crystal & symmetry & case & method & remark & formation energy [eV] \\
\hline
La3W2N6 & I4/mmm & neutral B interstitial defect, 33-atom host supercell, chemical potentials taken from the elemental phases & optB88-vdW & doubtful: it includes the strain energy of another functional's geometry & 1.49 \\
AuSb2F12 & P-1 & neutral vacant F site (site 3 of 6), 30-atom host supercell, chemical potentials taken from the elemental phases & SevenNet-0 (machine-learned potential) & doubtful: it includes the strain energy of another functional's geometry & 2.20 \\
Y2Ta2C3 & P-1 & neutral Y-on-Ta antisite, 35-atom host supercell, chemical potentials taken from the elemental phases & DFT (r2SCAN) & - & 1.08 \\
Ca2RhPt3Sn4 & P-4m2 & neutral vacant Pt site (4-fold site), 30-atom host supercell, chemical potentials taken from the elemental phases & rev-vdW-DF2 & doubtful: it includes the strain energy of another functional's geometry & 0.52 \\
Hf6TiN7 & R-3 & neutral Ti-on-Hf antisite, 28-atom cell, from the pure elements & r²SCAN+SOC & doubtful: it includes the strain energy of another functional's geometry & -0.08 \\
Mo3Re2S7Te3 & Cm & neutral vacant S site (site 4 of 7), 30-atom host supercell, chemical potentials taken from the elemental phases & DFT (r2SCAN) & doubtful: it includes the strain energy of another functional's geometry & 2.12 \\
MgCd3SeTe3 & Amm2 & neutral vacant Te site (next to 3 Cd and 1 Mg), 32-atom host supercell, chemical potentials taken from the elemental phases & r²SCAN+D3(BJ) & - & 3.13 \\
LaAgSeTe & P21/c & neutral Te-on-Se antisite, 32-atom cell, from the pure elements & optB88-vdW & doubtful: it includes the strain energy of another functional's geometry & 1.01 \\